Calculated properties

According to r2SCAN, an O atom (bonded to 3 In and 1 Ga; 2.90 Å from the defect) at interstitial H (charge -1; as a hydroxyl; nearest metals In at 2.6 Å, In at 2.8 Å, In at 2.8 Å, In at 2.8 Å and Ga at 2.8 Å) in amorphous In-Ga-O with In:Ga = 2:1 (remark: not checked against measurements; a learned potential made the glass; metals trap two of the electrons, and in HSE06 such forms are almost never as stable as charge +1; includes a lasting rearrangement of the glass; without the cell's charged background, about 0.2 eV higher per unit of positive charge; with the core hole its sign may differ) has an initial-state O 1s binding-energy shift (relative to its element's mean in the defect-free film) of -0.18 eV and an initial-state O 1s binding-energy shift (relative to the same atom without the defect) of -0.35 eV.
According to r2SCAN, an O atom (neighbours Ga at 1.88 Å (which has 4 O), In at 2.09 Å (6 O), In at 2.28 Å (5 O)) in amorphous In-Ga-Zn oxide (In:Ga:Zn = 3:2:1) (defect-free, quenched sample 5) (remark: not checked against measurements; a learned potential made the glass) has an initial-state O 1s binding-energy shift (relative to its element's mean in the defect-free film) of 0.02 eV.
At the r2SCAN level, an O atom (bonded to 2 In and 2 Zn; 3.25 Å from the defect) at an O vacancy (charge 0; the missing O was bonded to 2 Ga and 1 Zn; nearest metals Ga at 1.6 Å, Ga at 1.7 Å, Zn at 2.7 Å, Ga at 3.4 Å and Zn at 3.5 Å) in amorphous In-Ga-Zn oxide (In:Ga:Zn = 2:3:1) (remark: not checked against measurements; a learned potential made the glass; with the core hole its sign may differ) shows an initial-state O 1s binding-energy shift (relative to its element's mean in the defect-free film) of -0.23 eV and an initial-state O 1s binding-energy shift (relative to the same atom without the defect) of 0.05 eV.
At the r2SCAN level, an O atom (bonded to 3 In and 1 Ga; to 2 In and 1 Ga without the defect; 3.14 Å from the defect) at an O vacancy holding one H (charge +1; as H on metal; the missing O was bonded to 2 In, 1 Ga and 1 Zn; nearest metals Zn at 2.0 Å, In at 2.2 Å, In at 2.3 Å, Ga at 2.5 Å and In at 3.3 Å) in amorphous In-Ga-Zn oxide (In:Ga:Zn = 1:2:1) (remark: not checked against measurements; a learned potential made the glass; without the cell's charged background, about 0.2 eV higher per unit of positive charge; with the core hole its sign may differ) shows an initial-state O 1s binding-energy shift (relative to its element's mean in the defect-free film) of -0.07 eV and an initial-state O 1s binding-energy shift (relative to the same atom without the defect) of 0.19 eV.
At the r2SCAN level, an O atom (bonded to 2 In and 1 Ga; 3.34 Å from the defect) at an O vacancy (charge +2; the missing O was bonded to 3 Ga; nearest metals Ga at 2.1 Å, Ga at 2.4 Å, Ga at 2.5 Å, In at 3.2 Å and Ga at 3.3 Å) in amorphous In-Ga oxide (In:Ga = 1:2) (remark: not checked against measurements; a learned potential made the glass; without the cell's charged background, about 0.2 eV higher per unit of positive charge; with the core hole its sign may differ) shows an initial-state O 1s binding-energy shift (relative to its element's mean in the defect-free film) of -0.67 eV and an initial-state O 1s binding-energy shift (relative to the same atom without the defect) of -0.12 eV.
At the r2SCAN level, an O atom (bonded to 3 Ga; 2.82 Å from the defect) at an O vacancy with one H 3.9 Å away (charge -1; as H on metal; the missing O was bonded to 2 Ga and 2 Zn; the metals nearest to the vacant site are Ga at 1.4 Å, Ga at 1.7 Å, Ga at 2.1 Å, Ga at 3.0 Å and Ga at 3.6 Å) in amorphous Ga-Zn-O with Ga:Zn = 5:1 (remark: not checked against measurements; a learned potential made the glass; metals trap two of the electrons; without the cell's charged background, about 0.2 eV higher per unit of positive charge; with the core hole its sign may differ) shows an initial-state O 1s binding-energy shift (relative to its element's mean in the defect-free film) of 0.16 eV and an initial-state O 1s binding-energy shift (relative to the same atom without the defect) of -0.19 eV.
According to r2SCAN, an O atom (bonded to 1 Ga and 2 Zn; to 2 Ga and 1 Zn without the defect; 1.93 Å from the defect) at an O vacancy (charge +2; the missing O was bonded to 1 Ga and 3 Zn; nearest metals Zn at 2.2 Å, Ga at 2.3 Å, Zn at 2.5 Å, Zn at 2.6 Å and Ga at 3.1 Å) in a-In–Ga–Zn–O with cation ratio In:Ga:Zn = 1:3:6 (remark: not checked against measurements; a learned potential made the glass; includes a lasting rearrangement of the glass; without the cell's charged background, about 0.2 eV higher per unit of positive charge; with the core hole its sign may differ) has an initial-state O 1s binding-energy shift (relative to its element's mean in the defect-free film) of -0.28 eV and an initial-state O 1s binding-energy shift (relative to the same atom without the defect) of -0.19 eV.
According to r2SCAN, an O atom (bonded to 2 In, 1 Ga and 1 Zn; to 1 In, 1 Ga and 1 Zn without the defect; 3.33 Å from the defect) at interstitial H (charge -1; as a hydroxyl; nearest metals Ga at 2.4 Å, Zn at 2.4 Å, In at 2.5 Å, In at 2.8 Å and Ga at 3.3 Å) in amorphous InGaZnO4 (cooled at 3 K/ps) (remark: not checked against measurements; a learned potential made the glass; it may ionize in a larger cell; metals trap two of the electrons, and in HSE06 such forms are almost never as stable as charge +1; includes a lasting rearrangement of the glass; without the cell's charged background, about 0.2 eV higher per unit of positive charge; with the core hole its sign may differ) has an initial-state O 1s binding-energy shift (relative to its element's mean in the defect-free film) of -0.03 eV and an initial-state O 1s binding-energy shift (relative to the same atom without the defect) of 0.15 eV.
At the r2SCAN level, an O atom (bonded to 1 In and 2 Ga; 3.87 Å from the defect) at an O vacancy with one H 3.6 Å away (charge -1; as H on metal; the missing O was bonded to 3 In and 1 Ga; the metals nearest to the vacant site are Ga at 1.3 Å, In at 1.7 Å, In at 2.6 Å, In at 2.6 Å and In at 3.7 Å) in amorphous In-Ga-O with In:Ga = 3:1 (remark: not checked against measurements; a learned potential made the glass; metals trap two of the electrons, and in HSE06 such forms are almost never as stable as charge +1; without the cell's charged background, about 0.2 eV higher per unit of positive charge; with the core hole its sign may differ) shows an initial-state O 1s binding-energy shift (relative to its element's mean in the defect-free film) of -0.18 eV and an initial-state O 1s binding-energy shift (relative to the same atom without the defect) of 0.02 eV.
According to r2SCAN, an O atom (bonded to 3 Ga; 3.64 Å from the defect) (the lower in shift of 2 such) at interstitial H (charge +1; as a hydroxyl; nearest metals Ga at 2.3 Å, Ga at 2.4 Å, Ga at 2.6 Å, Ga at 3.3 Å and Ga at 3.3 Å) in amorphous Ga-Zn oxide (Ga:Zn = 2:1) (remark: not checked against measurements; a learned potential made the glass; without the cell's charged background, about 0.2 eV higher per unit of positive charge; with the core hole its sign may differ) has an initial-state O 1s binding-energy shift (relative to its element's mean in the defect-free film) of 0.05 eV and an initial-state O 1s binding-energy shift (relative to the same atom without the defect) of -0.06 eV.
According to r2SCAN, an O atom (neighbours Ga at 1.83 Å (which has 4 O), Ga at 1.85 Å (4 O), Ga at 1.85 Å (4 O)) in amorphous Ga₂O₃ (melt-quench model no. 8, without defects) (remark: not checked against measurements; a learned potential made the glass) has an initial-state O 1s binding-energy shift (relative to its element's mean in the defect-free film) of 0.47 eV.
According to r2SCAN, an O atom (bonded to 1 Ga and 3 Zn; 2.92 Å from the defect) at interstitial H (charge -1; as H on metal; nearest metals Zn at 1.6 Å, Ga at 2.2 Å, Ga at 2.6 Å, Ga at 3.0 Å and Zn at 3.1 Å) in a-In–Ga–Zn–O with cation ratio In:Ga:Zn = 1:1:4 (remark: not checked against measurements; a learned potential made the glass; usually not the lowest form at this charge; includes a lasting rearrangement of the glass; without the cell's charged background, about 0.2 eV higher per unit of positive charge; with the core hole its sign may differ) has an initial-state O 1s binding-energy shift (relative to its element's mean in the defect-free film) of -0.08 eV and an initial-state O 1s binding-energy shift (relative to the same atom without the defect) of -0.32 eV.
According to r2SCAN, an O atom (bonded to 2 In and 2 Zn; 3.74 Å from the defect) at interstitial H (charge +1; as a hydroxyl; nearest metals Zn at 2.4 Å, In at 2.6 Å, In at 2.7 Å, In at 2.8 Å and Zn at 2.8 Å) in amorphous In-Zn-O with In:Zn = 5:1 (remark: not checked against measurements; a learned potential made the glass; without the cell's charged background, about 0.2 eV higher per unit of positive charge; with the core hole its sign may differ) has an initial-state O 1s binding-energy shift (relative to its element's mean in the defect-free film) of -0.14 eV and an initial-state O 1s binding-energy shift (relative to the same atom without the defect) of 0.13 eV.
At the r2SCAN level, an O atom (bonded to 1 Ga and 2 Zn; 2.90 Å from the defect) at an O vacancy holding one H (charge -1; as H on metal; the missing O was bonded to 2 Ga and 1 Zn; nearest metals Ga at 1.2 Å, Ga at 1.7 Å, Zn at 2.7 Å, Ga at 3.5 Å and Zn at 3.6 Å) in amorphous Ga-Zn-O with Ga:Zn = 1:1 (remark: not checked against measurements; a learned potential made the glass; metals trap two of the electrons; without the cell's charged background, about 0.2 eV higher per unit of positive charge; with the core hole its sign may differ) shows an initial-state O 1s binding-energy shift (relative to its element's mean in the defect-free film) of -0.45 eV and an initial-state O 1s binding-energy shift (relative to the same atom without the defect) of 0.05 eV.
According to r2SCAN, an O atom (bonded to 1 In, 1 Ga and 1 Zn; 3.86 Å from the defect) at an O vacancy (charge +2; the missing O was bonded to 3 Ga; nearest metals Ga at 1.7 Å, Ga at 2.3 Å, Ga at 2.3 Å, Ga at 3.4 Å and Ga at 3.6 Å) in amorphous In-Ga-Zn oxide (In:Ga:Zn = 1:4:1) (remark: not checked against measurements; a learned potential made the glass; without the cell's charged background, about 0.2 eV higher per unit of positive charge; with the core hole its sign may differ) has an initial-state O 1s binding-energy shift (relative to its element's mean in the defect-free film) of 0.26 eV and an initial-state O 1s binding-energy shift (relative to the same atom without the defect) of 0.45 eV.
According to r2SCAN, an O atom (neighbours In at 2.06 Å (which has 3 O), In at 2.19 Å (6 O), In at 2.20 Å (6 O); 1.71 Å from the defect) at an O vacancy with two H 4.1 and 4.2 Å away (charge 0; as two H on metals; the missing O was bonded to 4 In; the metals nearest to the vacant site are In at 2.3 Å, In at 2.6 Å, In at 2.6 Å, In at 2.8 Å and Zn at 3.0 Å) in amorphous In-Zn-O with In:Zn = 1:2 (remark: not checked against measurements; a learned potential made the glass; with the core hole its sign may differ) has an initial-state O 1s binding-energy shift (relative to its element's mean in the defect-free film) of -0.31 eV and an initial-state O 1s binding-energy shift (relative to the same atom without the defect) of -0.65 eV.
At the r2SCAN level, an O atom (bonded to 3 In and 1 Zn; 2.87 Å from the defect) at interstitial H (charge +1; as a hydroxyl; nearest metals Zn at 2.3 Å, In at 2.6 Å, In at 2.6 Å, In at 2.6 Å and In at 3.0 Å) in a-In–Ga–Zn–O with cation ratio In:Ga:Zn = 3:1:1 (remark: not checked against measurements; a learned potential made the glass; the structure isn't a minimum in HSE06; includes a lasting rearrangement of the glass; without the cell's charged background, about 0.2 eV higher per unit of positive charge; with the core hole its sign may differ) shows an initial-state O 1s binding-energy shift (relative to its element's mean in the defect-free film) of 0.13 eV and an initial-state O 1s binding-energy shift (relative to the same atom without the defect) of -0.09 eV.
According to r2SCAN, an O atom (bonded to 1 Ga and 3 Zn; 2.68 Å from the defect) at interstitial H (charge -1; as H on metal; nearest metals Zn at 1.7 Å, Ga at 1.8 Å, Zn at 2.2 Å, Zn at 3.0 Å and Zn at 3.1 Å) in amorphous Ga-Zn-O with Ga:Zn = 1:5 (remark: not checked against measurements; a learned potential made the glass; usually not the lowest form at this charge; without the cell's charged background, about 0.2 eV higher per unit of positive charge; with the core hole its sign may differ) has an initial-state O 1s binding-energy shift (relative to its element's mean in the defect-free film) of 0.17 eV and an initial-state O 1s binding-energy shift (relative to the same atom without the defect) of -0.24 eV.
According to r2SCAN, an O atom (bonded to 2 In and 1 Ga; 1.79 Å from the defect) at interstitial H (charge +1; as a hydroxyl; nearest metals Ga at 2.4 Å, Ga at 2.4 Å, In at 2.8 Å, In at 2.9 Å and Ga at 3.0 Å) in amorphous In-Ga-O with In:Ga = 1:1 (remark: not checked against measurements; a learned potential made the glass; includes a lasting rearrangement of the glass; without the cell's charged background, about 0.2 eV higher per unit of positive charge; with the core hole its sign may differ) has an initial-state O 1s binding-energy shift (relative to its element's mean in the defect-free film) of 0.00 eV and an initial-state O 1s binding-energy shift (relative to the same atom without the defect) of 0.50 eV.
According to r2SCAN, an O atom (bonded to 2 In and 1 Zn; 3.97 Å from the defect) at interstitial H (charge +1; as a hydroxyl; nearest metals Ga at 2.4 Å, Zn at 2.4 Å, Ga at 2.9 Å, Zn at 3.0 Å and In at 3.3 Å) in amorphous In-Ga-Zn oxide (In:Ga:Zn = 2:1:2) (remark: not checked against measurements; a learned potential made the glass; without the cell's charged background, about 0.2 eV higher per unit of positive charge; with the core hole its sign may differ) has an initial-state O 1s binding-energy shift (relative to its element's mean in the defect-free film) of -0.16 eV and an initial-state O 1s binding-energy shift (relative to the same atom without the defect) of 0.14 eV.
At the r2SCAN level, an O atom (bonded to 3 In; 3.07 Å from the defect) at an O vacancy holding one H (charge -1; as H on metal; the missing O was bonded to 4 In; nearest metals In at 1.9 Å, In at 1.9 Å, In at 2.2 Å, In at 2.7 Å and In at 3.9 Å) in a-In–Ga–Zn–O with cation ratio In:Ga:Zn = 4:1:1 (remark: not checked against measurements; a learned potential made the glass; it may ionize in a larger cell; metals trap two of the electrons, and in HSE06 such forms are almost never as stable as charge +1; without the cell's charged background, about 0.2 eV higher per unit of positive charge; with the core hole its sign may differ) shows an initial-state O 1s binding-energy shift (relative to its element's mean in the defect-free film) of -0.29 eV and an initial-state O 1s binding-energy shift (relative to the same atom without the defect) of -0.01 eV.